the reaction SiHCl3* → SiHCl2* + Cl* on Si-terminated tetragonal WSi2(112) precovered with 14.5 Si per nm², 1.24 nm² cell / RPBE//rev-vdW-DF2 (remark: the search may have missed a lower arrangement of the layer; the saddle is mainly another motion than the bond's breaking) / energy of the transition state relative to the gas-phase reactant 0.85 eV